{"compound": "adsorbed CH3O on a ruthenium (0001) surface already covered with 1.3 ethylbenzene molecules per square nanometer", "system": "1.59 nm² cell, PhEt: ethylbenzene", "method": "RPBE//rev-vdW-DF2", "remark": "the same calculation in rev-vdW-DF2 missed its lab check on clean surfaces", "formation energy relative to CH4(g), H2O(g) and H2(g) [eV]": 1.35}
{"compound": "O-site N dopant in a-InGaZnO4 (3 K/ps quench)", "system": "n-type limit (EF at the CBM), chemical potentials set by ½N2 and ½O2, original first shell of the O site: Zn at 1.97 Å, In at 2.10, 2.27 and 2.45 Å", "method": "HSE06 (relaxed in HSE06)", "remark": "a learned potential made the glass; not checked against measurements, and a related check on crystals missed; one site in one model", "energy required to form the defect in charge state +1 [eV]": 5.50, "energy required to form the defect in charge state 0 [eV]": 4.60, "energy required to form the defect in charge state -1 [eV]": 3.84}
{"compound": "adsorbed Al atom on Mo(110)", "method": "r2SCAN+rVV10//rev-vdW-DF2", "remark": "the same calculation in rev-vdW-DF2 missed its lab check", "formation energy, Al(s) reference [eV]": -0.48}